Computed values

otherwise clean buckled-dimer Ge(100)-p(2×2) slab with adsorbed atomic S, areal density of adsorbates: 0.78 nm⁻² by r2SCAN+rVV10 => shortest S_ads–Ge_surf bond distance 2.25 Å